DFT results

| formula | symmetry | case | functional | κ_L [W/mK] | isotopically pure κ_ph [W/mK] | lattice thermal conductivity at a crystallite size of 100 nm [W/mK] | lattice contribution to the thermal diffusivity [mm²/s] | C_V per unit volume [MJ/(m³ K)] | specific-heat-weighted anharmonic phonon linewidth in percent of frequency |
|---|---|---|---|---|---|---|---|---|---|
| zircon-type YAsO4 | I41/amd | at 300 K | r²SCAN | 13 | 13 | 8.9 | 5.8 | 2.32 | 1.2 |
| Ta2BaK2O7 | I4/mmm | calculated at 300 K | r²SCAN | 5.9 | 6.0 | 4.5 | 2.6 | 2.30 | 2.0 |